First-principles data

HfO8Ti3 (space group Cm, no. 8), ε_biax = +2.4% in the (010) plane by DFT-PBEsol (remark: doubtful) -> hole mass (harmonic mean over directions) 4.499 m_e, energy relative to the unstrained cell 13.63 meV/atom
Ba2BiNbO6 (space group Amm2, no. 38) by r²SCAN+rVV10 -> hole mass (harmonic mean over directions) 0.275 m_e